Calculated properties

Calculations on an O atom (bonded to 1 Ga and 2 Zn; 2.87 Å from the defect) at an O vacancy holding one H (charge -1; as H on metal; the missing O was bonded to 2 In and 1 Ga; nearest metals Ga at 2.0 Å, In at 2.6 Å, In at 2.9 Å, Ga at 2.9 Å and Zn at 3.3 Å) in a-InGaZnO₄ (low density, 5.53 g/cc) with LAK on r2SCAN geometries (remark: such values missed their lab check; a learned potential made the glass; metals trap two of the electrons, and in HSE06 such forms are almost never as stable as charge +1) yield a C_Q (e²qQ/h) of ¹⁷O of 3.57 MHz.